Simulation summary

tetragonal Cs₂CaI₄(100) surface in I4/mmm (6.0 Å slab) was studied in HISS (remark: doubtful: it includes the strain energy of another functional's geometry), where its γ_surf equals 0.1 J m-2.